DFT results

compound, space group, case, theory, remark, result, expt.
orthorhombic SrHOI, Pnma, -, r2SCAN+D3(BJ), -, volume 21.8 Å³ per atom, -
tetragonal CdS(110) surface, P42/mnm, 17.5 Å film, N12-SX, -, ionization energy 4.84 eV, "CdS (phase not stated): ionisation energy 6.7 eV (single crystal, (110) face, 1x1 surface)"
triclinic HfZr2S3Te3, P1, "two-dimensional (2D) nanosheet, 1 layer", r2SCAN+D3(BJ), doubtful: it includes the strain energy of another functional's geometry, formation energy from the elements -1.35 eV per atom, -
tetragonal CsCdAs(100) surface, P4/nmm, 13.8 Å film, HSE06, -, computed bandgap energy 0.85 eV, -
tetragonal HfPd2In, P4/mmm, "neutral Hf antisite on the In site, 32-atom cell", optB88-vdW, -, electronic DOS in a window of about ±0.4 eV centered on the Fermi energy 0.506 states/eV per atom, -
cubic BaPd3O4, Pm-3n, -, r2SCAN, -, ρ 8.099 g/cm³; average nearest-neighbor distance 2.172 Å; a-axis lattice constant 5.976 Å; mean nearest-neighbour (NN) distance of palladium for a coordination number of 4 2.113 Å, -
BaSrNCl, R3m, "(11-20) surface, 15.7 Å film", r2SCAN+D4+SOC, -, ionization energy 2.36 eV, -
Rb2KNaCu2As2, Pm, -, PET-OMat-S (machine-learned potential), -, volume 29.0 Å³ per atom, -
Cr3Si, Pm-3n, "Sn substituting for Si, 1 in 8", SCAN, doubtful: it includes the strain energy of another functional's geometry, energy of substitution 2.70 eV, -
rhombohedral Sc4RuZnGa2(10-10) surface, R-3m, 6.7 Å film, PBEsol, -, computed bandgap energy 0.00 eV, -
orthorhombic MgPdGa(010) surface, Pnma, 4.2 Å film, r2SCAN+SOC, doubtful, electronic DOS in a window of about ±0.2 eV centered on the Fermi energy 0.332 states/eV per atom, -
La6SbAs2Br6, P-31m, -, rev-vdW-DF2, -, volume 33.0 Å³ per atom, -